First-principles data

monoclinic InGa₄AsSb₄(010) (space group Cm) (6.5 Å film) was studied in PET-MAD-S 1.6 (machine-learned potential), where its surface formation energy equals 0.6 J/m^2.

Within r²SCAN, neutral v_B (site 2 of 4) in orthorhombic B₆N₅P (space group Pmm2) (48-atom cell, from the pure elements) is found to have a ΔEf of 5.1 eV.

Within DFT-LDA, tetragonal Mg₄La₃Sc (space group P4/mmm) is found to have a N(E) within ~0.4 eV of EF of 1.104 states/eV per atom.

Within r²SCAN, trigonal NiSiP₂(112̄0) (space group P3m1) (5.2 Å film) is found to have a workfunction of 5.0 eV.

orthorhombic Ta₆Mo₅Co (space group Immm) was studied in HSE, where its volume per atom equals 16 Å3/atom.

Within HSE, triclinic FePt₂Sn₄ (space group P1̄) is found to have a N(E) within ~0.4 eV of EF of 0.261 states/eV per atom and a max. atomic spin moment ms of 3.233 μB.

Within LDA+U, Bi_Zn (site 2 of 3) in monoclinic Zn₃Mo₂O₉ (space group P2₁/m) (1 in 6) is found to have a net spin magnetic moment per cell of 0.999 μB.

Within MACE-MPA-0 (machine-learned potential), Ni2AlP (space group P21/c) is found to have a volume per atom of 13 Å3/atom.

Within HSE, tetragonal NbW₂Mo₄(100) (space group I4mm) (7.9 Å film) (remark: doubtful: it includes the strain energy of another functional's geometry) is found to have a surface formation energy of 4.0 J/m^2.

Within GGA-PBEsol, trigonal Y₃ScC₂Se₂ (space group P3m1) is found to have an elastic stiffness c33 of 222.4 GPa, an elastic stiffness c44 of 78.48 GPa, a Poisson's ratio νH in the Hill approximation of 0.227, a vL (polycrystal) of 6.131 km/s, a S-wave velocity of the polycrystalline material of 3.646 km/s and a Debye temperature from elastic constants of 452.7 K.

A neutral Sn-on-Ca antisite in Ca2MgPt4Sn3 (space group P-4m2) (30-atom cell) was studied in HSE12s, where its N(E) within ~0.4 eV of EF equals 0.414 states/eV per atom.

La_Y in orthorhombic YTaN₂ (space group Pnma) (1 in 8) was studied in r2SCAN+D3(BJ), where its N(E) within ~0.4 eV of EF equals 0.205 states/eV per atom.

Ni_Ga in tetragonal Ga₂Se₂Te (space group I4₁md) (1 in 16) was studied in r²SCAN (remark: doubtful: the moment doesn't fit the electron count, so bands are partly filled on this k-mesh), where its net spin magnetic moment per cell equals 1.25 μB and its max. atomic spin moment ms equals 1.184 μB.

Within GGA-PBEsol, the (100) surface of LiInS2 (space group Pna21) (10.3 Å film) is found to have an IP of 6.0 eV.

rhombohedral CdHg₃S₂Te₂(112̄0) (space group R3m) (4.4 Å film) was studied in DFT-LDA, where its IP equals 5.5 eV.

orthorhombic BeCdSe₂(100) (space group Pna2₁) (16.8 Å film) was studied in HSE, where its calculated VBM–CBM gap equals 2.9 eV.